DFT results

compound & space group & method & shear modulus μ [GPa] & elastic modulus [GPa] & lateral contraction ratio ν & mass density [g/cm^3] & hydrostatic bulk modulus [GPa] & elastic anisotropy index Aᵁ \\
\hline
YWO4 & C2 & r2SCAN+U & 75.4 & 196 & 0.30 & 7.63 & 161 & 0.19 \\